First-principles data

α-Al$_{2}$O$_{3}$, substitutional P on the O site, net spin 0 μB at charge +3 and 1 μB at charge +2, in a metastable form at charge +3 / HSE (remark: it has rearranged away from the named sites; one charge is never the lowest (negative U); such values missed their lab check) / relaxation energy (charge +3, from the geometry of charge +2) 2.45 eV / Huang Rhys factor (charge +3, from the geometry of charge +2) 39 / effective phonon energy (charge +3, along the +3/+2 configuration coordinate) 59 meV / relaxation energy (charge +2, from the geometry of charge +3) 2.60 eV / Huang Rhys factor (charge +2, from the geometry of charge +3) 59 / effective phonon energy (charge +2, along the +3/+2 configuration coordinate) 40 meV
InGaZnO$_{4}$ (space group P2/m), missing O atom, with its cations ordered, on the O site with 3 In + 1 Zn neighbours at a mean 2.12 Å, net spin 1 μB at charge +1 and 0 μB at charge 0, in a metastable form at charge 0 / DD-r²SCAN (remark: one charge is never the lowest (negative U); such values missed their lab check) / relaxation energy (charge +1, from the geometry of charge 0) 1.27 eV / relaxation energy (charge 0, from the geometry of charge +1) 0.91 eV